crystal & case & theory & result \\
\hline
cobaltous iodide (CoI₂) & atomically thin sheet & r2SCAN & largest on-site spin moment 2.365 μB \\
HfSTe & atomically thin sheet, two layers, parallel, S over Hf & LDA & density of states within about 0.2 eV of the Fermi energy 0.351 states/eV per atom \\